Calculated properties

- wurtzite AlN co-doped with Ca (8.33% of cation sites) and Ti (8.33% of cation sites), (0001) layer biaxially strained by -1%, one quasi-random Al₄₀Ca₄Ti₄N₄₈ structure, one polar domain: r²SCAN+rVV10 (remark: this method missed its lab check) piezoelectric constant d33,f of a clamped film (along its normal) 4.51 pm/V
- monoclinic HfO2 (P21/c), Se on O's site, on the O site with 3 Hf neighbours at a mean 2.08 Å, net spin 0 μB at charge 0 and 1 μB at charge -1: r²SCAN (remark: one charge would lose its carrier to a band) mass-weighted displacement ΔQ between the charge states (0/-1) 1.99 amu^½ Å, largest displacement of an atom between the charge states (0/-1) 0.15 Å
- the gas-phase reaction HfH(NMe2)3 → HfH(NMe2)2 + NMe2: PBE0-D3(BJ) (remark: not checked against measurements) bond dissociation enthalpy at 298 K 393.3 kJ/mol, reaction entropy at 298 K and 1 bar 197 J/(mol K)
- diamond cubic Si (Fd-3m), Sr on Si's site: DD-RSH-CAM highest stable charge 1 e